Calculations on the reaction P-O + HF → P-F + H-O of one molecule with one P-O bond in phosphosilicate glass with one P to eight Si (modelled as Si32P4O74) (at one 1.59 Å bond picked for a low product, with the attacked P bonded to 4 O, and the leaving O to 2 P at an angle of 132° to the bond, with the molecule beside it, before it reacts) with r2SCAN+rVV10 (remark: the glass is a bond-switching model) yield a P–O distance for the scissile bond (attacked to departing atom) of 1.58 Å, a distance between the attacked P and the F of the molecule of 3.61 Å, a separation between the incoming molecule's F and the transferred H of 0.97 Å and a d(O_leaving–H_transferred) of 3.29 Å.

Calculations on the reaction P-O + NH3 → P-NH2 + H-O of one molecule with one P-O bond in borophosphosilicate glass with three B and two P to 14 Si (modelled as Si28B6P4O75) (at one 1.58 Å bond picked for a low transition state and for a low product, with the attacked P bonded to 4 O, and the leaving O to 1 P and 1 Si at an angle of 122° to the bond, in the product) with r2SCAN+rVV10 (remark: the glass is a bond-switching model; other bonds change too) yield a P–O distance for the scissile bond (attacked to departing atom) of 3.06 Å, a distance between the attacked P and the N of the molecule of 1.61 Å, a separation between the incoming molecule's N and the transferred H of 3.79 Å and a d(O_leaving–H_transferred) of 0.98 Å.